DFT results

Within TASK on r2SCAN+rVV10 geometries, 2H-MoSe<sub>2</sub> (space group P63/mmc) with Fe replacing 4.17% of the Mo atoms (6.7×10²⁰ cm⁻³) (bulk layered crystal, periodic array of neutral dopants, at the undoped r2SCAN+rVV10 lattice, site symmetry mm2, no spin-orbit coupling) (remark: not checked against measurements; another form is close in energy, and other methods may prefer it) is found to have a calculated mean position of the majority-spin Fe d level in the band gap with respect to the valence band top of 0.50 eV, a calculated bottom of the Fe d level in the majority-spin channel within the bandgap, relative to the valence band maximum of 0.44 eV, a calculated top of the spin-majority Fe d states within the gap relative to the valence band maximum of 0.57 eV, an occupation of the in-gap Fe d level in the majority-spin channel of 0.0 % and a Fe character of the majority spin in-gap Fe d level of 30 %.